HfAgGe [I4/mmm], neutral Ag-on-Ge antisite, 30-atom cell, from the pure elements
functional: PBEsol
formation enthalpy: 1.9 eV

cubic aluminium nitride [F-43m, cubic], V<sub>Al</sub><sup>0</sup>, 32-atom cell, N-rich growth conditions
functional: SevenNet-0 (machine-learned potential)
formation enthalpy: 6.6 eV